cubic AcZn in Pm$\bar{3}$m, No. 221
functional: r2SCAN
volume: 29.7 Å³ per atom